First-principles data

optB88-vdW gives a neutral Pd-site vacancy in lanthanum palladium silver germanide La2PdAgGe2 (space group P-6m2, no. 187) (simulation box of 24 atoms) a DOS near E_F (about ±0.4 eV) of 0.626 states/eV per atom.

r²SCAN+rVV10 gives tetragonal Pt3Al (space group P4/mbm, no. 127) a DOS near E_F (about ±0.4 eV) of 0.514 states/eV per atom.

r2SCAN gives Ag substituting for In (5-fold site) in SrMgIn3 (space group I-4m2) (1 in 15) a DOS near E_F (about ±0.4 eV) of 0.292 states/eV per atom.

TM predicts that ordered WGe0.2Si1.8 (space group I4mm, no. 107) has a DOS near E_F (about ±0.4 eV) of 0.133 states/eV per atom.

HSE06 gives Mg replacing Sc in scandium iridium boride ScIr3B2 (space group P6/mmm, no. 191) (11.1% Mg-doped) (remark: doubtful: the cells may differ in a second way, such as a distortion that only some of them made, so their differences needn't come from the stated change) a DOS near E_F (about ±0.4 eV) of 0.129 states/eV per atom.

HSE12 gives In replacing Ga in La2Cu2Ga intermetallic (space group P4/mbm, no. 127) (1 in every 6 substituted) a DOS near E_F (about ±0.4 eV) of 0.539 states/eV per atom.

HSE06 predicts that SrAg5Al7 intermetallic (space group Imm2, no. 44) has a DOS near E_F (about ±0.4 eV) of 0.215 states/eV per atom.

HSE06 gives a neutral Sn vacancy (4-fold site) in PdAu3In3Sn3 (space group P3m1) (30-atom cell) (remark: doubtful) a DOS near E_F (about ±0.4 eV) of 0.324 states/eV per atom.

r2SCAN predicts that a neutral O-site vacancy in scandium tin oxide Sc3SnO (space group Pm-3m, no. 221) (simulation box of 35 atoms) has a DOS near E_F (about ±0.4 eV) of 0.897 states/eV per atom.

r2SCAN predicts that Pt replacing Hf (12-fold site) in hafnium telluride Hf5Te4 (space group I4/m, no. 87) (6.67% Pt-doped) has a DOS near E_F (about ±0.4 eV) of 0.539 states/eV per atom.

LDA gives a neutral Cr vacancy (site 1 of 3) in Ta3VCr7Al (space group P3m1) (36-atom cell) a DOS near E_F (about ±0.4 eV) of 0.907 states/eV per atom.

r²SCAN+SOC predicts that a neutral Mo-on-Rh antisite in HfZrMoRh (space group P4mm) (32-atom cell) has a DOS near E_F (about ±0.4 eV) of 0.805 states/eV per atom.

HSE06 predicts that a neutral Sn-on-Pt antisite in Ta6PtSn (space group Pm-3) (32-atom cell) has a DOS near E_F (about ±0.4 eV) of 0.752 states/eV per atom.

r2SCAN predicts that the titanium vanadium silicide Ti2VSi2 (space group P4/mbm, no. 127) has a DOS near E_F (about ±0.4 eV) of 0.565 states/eV per atom.

WC gives Nb6AlSi2C3 (space group Cmcm, no. 63) (remark: doubtful: the average over energy may be far from the value at the Fermi level itself, and can even change the other way) a DOS near E_F (about ±0.4 eV) of 0.405 states/eV per atom.

MS-PBEl predicts that Cd replacing Cr in C15 TaCr2 (1 in every 16 substituted) has a DOS near E_F (about ±0.4 eV) of 0.834 states/eV per atom.

r²SCAN+rVV10+SOC gives Se replacing P in nickel indium phosphide Ni8In2P (space group P4/mmm, no. 123) (1 in every 4 substituted) a DOS near E_F (about ±0.4 eV) of 0.754 states/eV per atom.

PBEsol predicts that In replacing Si in lanthanum palladium gallium silicide LaPdGa2Si (space group C2, no. 5) (1 in every 5 substituted) has a DOS near E_F (about ±0.4 eV) of 0.317 states/eV per atom.

r2SCAN predicts that Cd replacing Al (site 1 of 2) in Ti2Ru5Al3 intermetallic (space group P-1, no. 2) (1 in every 9 substituted) has a DOS near E_F (about ±0.4 eV) of 0.614 states/eV per atom.

HSE06 gives Sr3Pd7Al2 (space group C2/m) a DOS near E_F (about ±0.4 eV) of 0.309 states/eV per atom.

LAK predicts that Be2Ru intermetallic (space group P63/mmc, no. 194) has a DOS near E_F (about ±0.4 eV) of 0.600 states/eV per atom.

HSE06 gives Ta replacing Nb in hafnium niobium antimonide Hf2NbSb (space group P4/mmm, no. 123) (12.5% Ta-doped) a DOS near E_F (about ±0.4 eV) of 0.497 states/eV per atom.

PBEsol predicts that Ta replacing Ti (site 1 of 2) in Ti4AlSiC2 (space group P-6m2, no. 187) (1 in every 16 substituted) has a DOS near E_F (about ±0.4 eV) of 0.390 states/eV per atom.

HSE06 predicts that Ti2AgAl3 intermetallic (space group R-3m, no. 166) has a DOS near E_F (about ±0.4 eV) of 0.363 states/eV per atom, a degree of spin polarisation around E_F of -39.20 % and a highest spin magnetic moment among all atomic sites of 0.934 Bohr magnetons.

LDA gives P substituting for O (next to 2 Ru) in Ca2Ru2O7 (space group I41/amd) (1 in 28) a DOS near E_F (about ±0.4 eV) of 0.580 states/eV per atom.

N12 gives LuY2Fe6Co3 intermetallic (space group R-3m, no. 166) a DOS near E_F (about ±0.4 eV) of 1.109 states/eV per atom, a degree of spin polarisation around E_F of -49.36 % and a highest spin magnetic moment among all atomic sites of 2.217 Bohr magnetons.

PBEsol gives PtAu intermetallic (space group P4/nmm, no. 129) a DOS near E_F (about ±0.4 eV) of 0.871 states/eV per atom.

v2-sregTM gives a neutral vanadium-site vacancy (site 2 of 2) in vanadium ruthenium silicide V5RuSi2 (space group P-4m2, no. 115) (simulation box of 32 atoms) a DOS near E_F (about ±0.4 eV) of 0.702 states/eV per atom.

r2SCAN predicts that Zn substituting for Pd (13-fold site) in Pd3Au2Al (space group Cmmm) (5.56% Zn) has a DOS near E_F (about ±0.4 eV) of 0.282 states/eV per atom.

r2SCAN predicts that SnSb11 (space group P3m1) has a DOS near E_F (about ±0.4 eV) of 0.233 states/eV per atom.

rVV10 gives the hafnium zirconium tantalum sulfide HfZrTaS6 (space group P3m1, no. 156) a DOS near E_F (about ±0.4 eV) of 0.289 states/eV per atom.

PBEsol gives Nb replacing vanadium in C15 TaV2 (1 in every 16 substituted) a DOS near E_F (about ±0.4 eV) of 1.204 states/eV per atom.